DFT results

Sc$_{2}$GeS (No. 194)
functional: r2SCAN+SOC
V/N: 19.8 Å^3/atom